DFT results

Crystal & Symmetry & Functional & Volume [Å3/atom] \\
\hline
K$_2$ZnSb$_2$Te$_5$ & Pnma, orthorhombic & HSEsol & 33.8 \\
SrCa$_2$In$_2$N$_4$ & C2/m, monoclinic & HSE06 & 17.0 \\
RbK2LiGe3Si & Pmn21 & r2SCAN & 30.7 \\
Au$_2$(O$_2$)F$_6$ & P$\bar{1}$, triclinic & r2SCAN & 15.0 \\
MgSn$_2$VO$_6$ & R3, rhombohedral & r²SCAN+U & 11.5 \\
Bi$_2$SnS$_5$ & Pbam, orthorhombic & r²SCAN+rVV10 & 22.7 \\
W2Ge & P4/nmm & r2SCAN & 15.4 \\
LaMnPO & P4/nmm, tetragonal & HSE06 & 18.6 \\